First-principles data

Crystal & System & Functional & Remark & Result \\
\hline
amorphous Ga-Zn-O with Ga:Zn = 2:1 & O atom (bonded to 2 Ga and 1 Zn; 3.20 Å from the defect) (the higher in coupling of 2 such) at an O vacancy (charge +2; the missing O was bonded to 3 Ga; nearest metals Ga at 1.9 Å, Ga at 1.9 Å, Ga at 2.1 Å, Ga at 3.2 Å and Zn at 3.5 Å) & HSE06 on r2SCAN geometries & such values missed their lab check; a learned potential made the glass; includes a lasting rearrangement of the glass & oxygen-17 quadrupolar coupling C_Q 5.52 MHz \\
an N dangling bond (backed by two Si) near the interface of Si3N4 on the polar faces of GaN & 2.7 Å into the amorphous Si3N4 from interface 1, the Ga face, (0001), of GaN against Si3N4, total charge 0, reaction: N-H + H′2 → N-H′ + HH′ & HSE06 & one path at one site in one model; only one step of a longer route, starting from an intermediate; not checked against measurements & E_rel of the initial state (ref. charge-neutral passivated site alone and free H2) 0.89 eV \\